Simulation summary

At the N12 level, a (110) slab of Ca$_4$AgCuN$_2$ (calcium silver copper nitride) (space group Amm2, No. 38) (7.1 Å thick film) (remark: doubtful: it includes the strain energy of another functional's geometry) shows a surface energy of 1.10 J/m².

According to HSE, a (100) slab of RuWO$_5$ (ruthenium tungsten oxide) (space group Pmma, No. 51) (3.8 Å thick film) (remark: doubtful: it includes the strain energy of another functional's geometry) has a surface energy of 0.68 J/m².

According to GGA-PBEsol, the (010) surface of Sr2ScSbO6 (space group P21/c) (8.5 Å film) has an electron affinity of 3.88 eV.

At the OFR2 level, Ru on the Fe site ($\mathrm{Ru_{Fe}}$) (13-fold site) in ordered Fe$_2$CoSn$_{0.5}$Si$_{0.5}$ (space group P-4m2, No. 115) (1 out of 16) shows a density of states within about 0.4 eV of the Fermi level of 0.626 states/eV per atom, a spin polarisation near the Fermi level of -5.88 %, a net spin moment of the cell of 41.14 μB and a largest spin moment on one atom of 2.832 μB.

According to HSE, Se on the C site ($\mathrm{Se_{C}}$) in rocksalt titanium carbide (1 out of 27) has a density of states within about 0.4 eV of the Fermi level of 0.131 states/eV per atom.

According to GGA-PBEsol, As on the N site ($\mathrm{As_{N}}$) in Y$_2$NO (space group R-3m, No. 166) (1 out of 7) has a substitution energy of 3.27 eV.

According to r²SCAN, AlIn$_2$AsSb$_2$ (space group F222, No. 22) has a volume of 24.6 Å³ per atom.

At the EV93 level, ZnTa2O6 (space group C2/m) (remark: doubtful) shows a mean electron effective mass of 0.98 electron masses.

According to optB88-vdW, a (110) slab of BaAg$_2$Sb$_2$ (barium silver antimonide) (space group P4/nmm, No. 129) (9.5 Å thick film) (remark: doubtful: it includes the strain energy of another functional's geometry) has a surface energy of 0.66 J/m².

According to HSE, cesium tetrafluoroantimonate(III) (space group C2, No. 5) has a formation energy of -2.61 eV per atom.

At the MS-PBEl level, In$_2$SeS$_4$ (space group C2/m, No. 12) (remark: doubtful: it includes the strain energy of another functional's geometry) shows a formation energy of -0.23 eV per atom.

At the HSE level, antimony thiophosphate (space group C222$_1$, No. 20) shows a calculated widest gap near the Fermi level of 2.780 eV and a calculated gap between filled and empty levels of 2.780 eV.

According to rev-vdW-DF2, Os3O6BrCl5 (space group Fmm2) (remark: doubtful: it relaxed to a cell whose proportions differ from the given one's by over 8%) has a volume of 19.4 Å³ per atom.

At the GGA-PBEsol level, a (010) slab of Ti$_2$Se$_3$ (titanium selenide) (space group P2$_1$/m, No. 11) (7.0 Å thick film) shows a density of states within about 0.2 eV of the Fermi level of 0.588 states/eV per atom.

At the TASK level, a (100) slab of ordered In$_{0.6}$Ga$_{0.4}$P (space group Imm2, No. 44) (8.0 Å thick film) shows a calculated band gap of 2.04 eV.

According to MS-B86bl, In on the Zn site ($\mathrm{In_{Zn}}$) (next to 4 Se) in ordered Hg$_{0.25}$Zn$_{0.75}$Se$_{0.5}$Te$_{0.5}$ (space group P3m1, No. 156) (1 out of 12) (remark: doubtful: it includes the strain energy of another functional's geometry) has a substitution energy of 0.84 eV.

According to PET-OMat-S (machine-learned potential), a neutral As monovacancy ($\mathrm{V_{As}}$) (site 2 of 3) in Al$_6$As$_5$Sb (space group C222, No. 21) (pure-element reservoirs, 24-atom supercell) has a formation energy of 3.60 eV.

At the r²SCAN level, Fe on the In site ($\mathrm{Fe_{In}}$) (6-fold site) in Pt-In compound Pt$_2$In$_3$ (space group P-3m1, No. 164) (11.1% Fe doping) shows a lattice constant a of 4.514 Å, a lattice constant c of 5.565 Å, a mean distance from the doped site to its 6 nearest neighbours of 2.680 Å and a change in volume per atom of -2.361 %.

At the r²SCAN level, Ga on the Zn site ($\mathrm{Ga_{Zn}}$) (site 2 of 5) in Ba-Cu-Zn compound Ba$_2$CuZn$_7$ (space group P-4m2, No. 115) (14.3% Ga doping) (remark: doubtful: the k-mesh, or the interpolation on it, may be too coarse) shows a lattice constant a of 4.444 Å, a lattice constant c of 10.94 Å, a mean distance from the doped site to its 4 nearest neighbours of 2.620 Å and a change in volume per atom of -0.684 %.

According to DFT-LDA, a (110) slab of ordered Sr$_{0.5}$Ca$_{0.5}$Ag (space group P4/mmm, No. 123) (8.0 Å thick film) has a work function of 2.41 eV.

According to PET-OMAD-S+D3(BJ) (machine-learned potential), ZnHg$_2$STe$_2$ (space group I-4m2, No. 119) has a shear modulus (Hill average) of 14.74 GPa, a Young's modulus (Hill average) of 40.52 GPa, an elastic constant C11 of 83.10 GPa, an elastic constant C12 of 31.72 GPa, an elastic constant C13 of 47.74 GPa and an elastic constant C33 of 64.28 GPa.

At the HSE level, P substituting for S in FeSeS (space group P21/c) (1 in 8) shows a calculated widest gap near the Fermi level of 1.275 eV, a calculated gap between filled and empty levels of 1.275 eV, a net spin moment of the cell of 1 μB and a largest spin moment on one atom of 1.362 μB.

According to r²SCAN, a neutral Mo monovacancy ($\mathrm{V_{Mo}}$) (site 2 of 3) in a sheet of NbMo$_3$S$_8$ (niobium molybdenum sulfide) (pure-element reservoirs, 36-atom supercell) has a formation energy of 7.33 eV.

According to r2SCAN+SOC, a (001) slab of La-Ag-Zn compound LaAgZn$_2$ (space group Pnma, No. 62) (15.3 Å thick film) has a work function of 2.81 eV.

According to HSE, a (010) slab of Ca-Ni-Al compound CaNiAl (with a thickness of about 8 Å, orientation given in the ordered crystal's own axes) has a work function of 2.96 eV.

At the HISS level, a (010) slab of MnIn$_2$TeO$_8$ (space group Cmmm, No. 65) (10.4 Å thick film) shows a net magnetic moment of 0.25 μB per atom.

At the GGA-PBEsol level, MnGaAl (space group Amm2) shows a density of states within about 0.4 eV of the Fermi level of 0.566 states/eV per atom, a spin polarisation near the Fermi level of 1.00 % and a largest spin moment on one atom of 1.370 μB.

At the r2SCAN+SOC level, the (110) surface of Ti4TaRu5 (space group P4/mmm) (6.5 Å film) (remark: doubtful) shows a density of states within about 0.2 eV of the Fermi level of 0.717 states/eV per atom.

According to HLE17, a (10-11) slab of Hf-Cu compound HfCu$_2$ (space group P6/mmm, No. 191) (15.6 Å thick film) has a work function of 4.47 eV.

According to GGA-PBEsol, the Ti-Ir-Pt compound Ti$_3$Ir$_2$Pt (space group P4/mmm, No. 123) has a volume of 14.8 Å³ per atom.

According to HSE, a (10-10) slab of Ta-Au compound TaAu$_5$ (space group P-62m, No. 189) (12.8 Å thick film) has a work function of 5.20 eV.

According to r2SCAN+rVV10, a neutral Si monovacancy ($\mathrm{V_{Si}}$) in E-phase NiTiSi (pure-element reservoirs, 24-atom supercell) has a formation energy of 3.94 eV.